Calculated properties

compound & space group & system & functional & remark & result \\
\hline
P42/nmc-phase ZrO$_2$ whose cation sites are 6.25% La and whose O sites are 1.56% vacant, the vacancies compensating the dopant & - & clamped to the polar phase's (111) plane at 0% biaxial strain, in its own lowest orientation, one quasi-random Zr30La2O63 cell & r2SCAN+rVV10 & - & volume per cation 34.42 Å³; σ$_∥$ (mean in-plane stress, tensile positive) 1.3 GPa \\
zinc-blende GeSi & F$\bar{4}$3m, #216 & Co$_{Ge}$ & r2SCAN with HSE06 band edges & less sure for a partly filled d or f shell; a charge may not be stable; this method missed its lab check & (0/+1) charge transition level above the VBM 0.07 eV; (0/+1) charge transition level below the CBM 1.03 eV; (−2/−1) charge transition level above the VBM 0.94 eV; (−2/−1) charge transition level below the CBM 0.15 eV \\
Al in place of Hf at the 180° domain wall on (010) in polar orthorhombic (Pca21) Hf0.5Zr0.5O2 & - & with the tetragonal pattern kept and the polar layers in register, cations ordered in planes that alternate along c, charge -1, defect at (0, 0, 0) of the non-polar parent's cell, one defect per 53 Å² of wall & LDA on r2SCAN+rVV10 geometries & not checked against measurements; the wall slides freely from some places; the wall is held partway through a step, so it depends on the defects' spacing; uncorrected for its images' field, which can attract the wall & E$_{bind}$ (defect–wall, positive when attractive) 0.428 eV \\
EtSH adsorbed on dried amorphous SiO2, with strained, exposed Si and 1.4 free OH per nm² & - & coverage 0.69 per nm², intact & RPA+rSE@PBEsol//r2SCAN+rVV10 & the same calculation in CCSD(T)-corrected RPA+rSE missed its lab check; one small patch, and a learned potential made the glass; the surface is metastable, as it has a lower form; at best metastable, as a reacted form is lower in r2SCAN+rVV10 & adsorption energy E$_{ads}$ (negative = exothermic) -0.99 eV \\
hydroxylated monoclinic ZrO2(-111), with 4.5 bridging OH per nm² & - & reaction MoCl5 → MoCl4* + Cl* at a full inhibitor layer of butylphosphonic acid (bound by BuPO3H2 + OH* → PC4H10O3* + H2O; 4.5 per nm²), less one molecule per cell,, 1.33 nm² cell, gas at 10 Pa & transition-state theory on HSE06-D3(BJ)//r2SCAN+rVV10 & not checked against measurements; an unconfirmed saddle; the reference layer relaxed to a lower form; with estimated vibrations & lg(k/s⁻¹) for the reaction starting from the adsorbed state, 400 °C 2.1 \\
β-phase Si$_3$N$_4$ (0001) surface with areal densities of 6.0 NH$_2$/nm² and 6.0 NH/nm² & - & band of the rock of NH2 bonded to Si (3 modes per cell) at the reacting site after the step N-H* + Hf(MeCp)2Me(OMe) → N-Hf(MeCp)2(OMe)* + CH4, 1.5 nm² cell & PBEsol & such values missed their lab check in r2SCAN+rVV10; the product may have lower forms & intensity-weighted mean harmonic frequency 874 1/cm \\
bare, unpassivated (110) RuAl & - & Si atom (in ClSi; bonded to Cl, and to 2 Ru of the surface) of reacted Si2Cl6 (split into Cl3Si2 (on Ru) and 3 × Cl (on Al and Ru)), coverage 1.00 per nm² & r2SCAN ΔSCF on r2SCAN+rVV10 geometries & its lab check passed, but had no case like this; other products may be lower & binding energy of the Si 2p3/2 photoemission line (zero at the Fermi level, calibrated using one measured line) 100.15 eV \\
bare a-InGaZnO$_4$ & - & surface Zn atom (bonded to 3 O; 1.7 Å below the adsorbate-free surface's top heavy atom) beside intact adsorbed SiMe3(NHSiMe3), coverage 0.86 per nm² & PBEsol ΔSCF on r2SCAN+rVV10 geometries & its lab check passed, but had no case like this; one small patch, and a learned potential made the glass; a bond of the surface opens & zinc 2p3/2 core-electron binding energy shift (ΔCEBE) from the same level in the substrate 0.87 eV \\
bond scission of adsorbed BOH that gives OH* and B* on molybdenum (111) & - & - & harmonic transition-state theory on RPBE//rev-vdW-DF2 & - & log₁₀ of the forward rate constant k$_f$ (s⁻¹) at 200 °C 5.6; log₁₀ of the forward rate constant k$_f$ (s⁻¹) at 300 °C 6.9; log₁₀ of the forward rate constant k$_f$ (s⁻¹) at 400 °C 7.9; log10 k$_b$ (s⁻¹ per site, unit coverages) at 300 °C 5.4 \\
fifth transition state in the aqueous cleavage of the Si-N bond of Si(SiH3)(NH2)2-NHSiH3 (a cluster model of silicon-rich nitride) by HF with H3O⁺ & - & 3 further explicit waters, etchant at 1 mol/L, its parts already together, associative path; at this point: Si-N breaks & B3LYP-D4/C-PCM & - & distance between the central Si and the leaving N 2.624 Å; magnitude of the imaginary vibrational frequency 95 1/cm \\
an O vacancy with 2 N in place of 2 O beside it near the interface of amorphous SiO2 on amorphous InGaZnO4 & - & 1.3 Å into the amorphous InGaZnO4 from interface 1 & r²SCAN & one site in one model; a lower structure may be missing; includes a wider rearrangement of the stack; an unsure charge correction; not checked against measurements & passivation reaction energy (exothermic negative), chemical potentials from N$_2$ and O$_2$ molecules, Fermi level at midgap of amorphous InGaZnO$_4$ 9.06 eV \\
layer of atomic F on the Al/Sc-terminated Al3Sc(111) surface & - & 4.6 F atoms/nm² & BEEF-vdW on rescaled rev-vdW-DF2 geometries & the same calculation in rev-vdW-DF2 missed its lab check on pure metals & mean adsorption energy per F atom (F taken from gaseous HF minus ½ H2, negative if exothermic) -1.77 eV \\
amorphous Al$_2$O$_3$ surface bearing 7.2 OH groups per nm² & - & reaction [C2H3O2]* + MoO2Cl2 → Cl* + [C2H3O2]MoO2Cl* at a full inhibitor layer of acetic acid (bound by AcOH + OH* → C2H3O2* + H2O; 5.4 per nm²), less one molecule per cell,, 1.11 nm² cell & r2SCAN+rVV10 & one patch of a glass that a learned potential made; the reference layer relaxed to a lower form; the slab has a lower form & Bader charge of the reacting Al atom at the transition state 2.57 e; Bader charge of the reacting O atom at the transition state -1.19 e; Bader charge of the reacting Mo atom at the transition state 2.58 e; Bader charge of the reacting Cl atom at the transition state -0.83 e \\
the reaction Ta(NH2)Br* + H* → Ta(NH2)* + HBr* on N-terminated ε-TaN(10-11) & - & - & r2SCAN+rVV10//rev-vdW-DF2 & this method puts whole depositions too far uphill & ΔE$_{rxn}$ (species adsorbed separately) 3.09 eV \\
isolated MgO(100) slab of 8 cation planes built from the B1 (Fm-3m) phase & - & 2×2 cell, with 1 × (3 O replaced by 2 N) on each face per 35 Å² cell & r2SCAN+rVV10 & not checked against measurements & surface stress along the 5.92 Å cell edge (tensile positive) 0.46 N/m; surface stress in the in-plane direction orthogonal to the 5.92 Å edge of the surface cell (positive values tensile) 0.46 N/m; magnitude of the surface shear stress along the 5.92 Å cell edge 0.00 N/m \\
CaF$_2$(111) facet & - & reaction Ca* + NH3(g) → Ca(NH3)* at a top Ca atom (originally bonded to 7 F), 1.52 nm² cell & rev-vdW-DF2//r2SCAN+rVV10 & not checked against measurements & ligand-uptake reaction energy -0.57 eV \\